formula, space group, theory, bulk modulus [GPa]
TiCoGe2Si2, "R3m, #160", SevenNet-l3i5 (machine-learned potential), 106
ScInCl4Br2, C2, rVV10, 18